Computed values

PBE predicts that MgTi$_2$B$_2$N$_2$ [R$\bar{3}$m] has an atomic volume of 9.4 Å³ per atom. PBE predicts that hexagonal CdS has a magnetic moment of 0.00 μB/atom. r2SCAN gives tongbaite (Cr$_3$C$_2$) a maximum atomic magnetic moment μ$_{max}$ of 1.64 μB, a magnetisation μ$_{0M}$ of 0.00 T, a modulus of the electron spin polarization P(E$_F$) of 0.0 % and a magnetic energy difference ΔE = E$_{other}$ − E$_{FM}$ (lowest-energy other order) of -50 meV per magnetic atom. HSE06 predicts that lead chloride (PbCl$_2$) [Fm$\bar{3}$m] has a computed E$_{gap}$ of 4.39 eV. In the lab, PbCl2 (orthorhombic, Pnma) shows a band gap of 4.86 eV (5 K, from n=1 and n=2 excitons, assumed hydrogenic, exciton series). PBE gives NiAs-type VP [P6$_3$/mmc] a bulk elastic modulus of 170 GPa. r²SCAN+U gives Na4Fe5O10 [P-1] a formation energy from the elements of -1.71 eV/atom. PBE predicts that the Ta-Os compound TaOs$_3$ [Pm$\bar{3}$m] has a magnetic moment of 0.00 μB/atom. r2SCAN gives Ba3Zr2TeO9 [P-3m1] an atomic volume of 15.3 Å³ per atom.